DFT results

Within r2SCAN+rVV10, tetragonal CoS (space group #129) is found to have an average Bader volume of Co of 10.8 Å³ and an average Bader volume of S of 20.6 Å³.

Within r2SCAN+U+rVV10, triclinic MgMnIn2Br6 (space group #2) is found to have an average Bader volume of Mg of 5.9 Å³, an average Bader volume of Mn of 12.0 Å³, an average Bader volume of In of 30.9 Å³ and an average Bader volume of Br of 34.5 Å³.

orthorhombic Y2Au3Al5 (space group #36) was studied in r2SCAN, where its average Bader volume of Y equals 15.4 Å³, its average Bader volume of Au equals 34.6 Å³ and its average Bader volume of Al equals 10.9 Å³.

monoclinic YTiTaO6 (space group #14) was studied in r2SCAN, where its average Bader volume of Y equals 11.9 Å³, its average Bader volume of Ti equals 7.2 Å³, its average Bader volume of Ta equals 9.2 Å³ and its average Bader volume of O equals 12.9 Å³.

Within r2SCAN+rVV10, monoclinic K2CdBr4 (space group #4) is found to have an average Bader volume of K of 21.9 Å³, an average Bader volume of Cd of 20.5 Å³ and an average Bader volume of Br of 43.2 Å³.

Within r2SCAN+U, monoclinic AgCuFeF6 (space group #15) is found to have an average Bader volume of Ag of 20.0 Å³, an average Bader volume of Cu of 9.0 Å³, an average Bader volume of Fe of 7.3 Å³ and an average Bader volume of F of 14.4 Å³.

orthorhombic Cu3Au8In2 (space group #65) was studied in r2SCAN, where its average Bader volume of Cu equals 11.1 Å³, its average Bader volume of Au equals 21.2 Å³ and its average Bader volume of In equals 18.9 Å³.

Within r2SCAN, Zr3Zn4Se (space group I4/mcm) is found to have an average Bader volume of Zr of 15.6 Å³, an average Bader volume of Zn of 17.7 Å³ and an average Bader volume of Se of 22.9 Å³.

Within r2SCAN+rVV10, Sr3Sb2 (space group I-42d) is found to have an average Bader volume of Sr of 23.1 Å³ and an average Bader volume of Sb of 58.9 Å³.

Within r2SCAN+rVV10, monoclinic NdCl3·6H2O (space group #13) is found to have an average Bader volume of Nd of 16.4 Å³, an average Bader volume of O of 17.6 Å³, an average Bader volume of H of 2.1 Å³ and an average Bader volume of Cl of 33.0 Å³.

Within r2SCAN, ScMoCr4 (space group F-43m) is found to have an average Bader volume of Sc of 9.8 Å³, an average Bader volume of Mo of 18.4 Å³ and an average Bader volume of Cr of 13.4 Å³.

monoclinic ZrMn10Si2 (space group #4) was studied in r2SCAN, where its average Bader volume of Zr equals 15.1 Å³, its average Bader volume of Mn equals 13.4 Å³ and its average Bader volume of Si equals 16.1 Å³.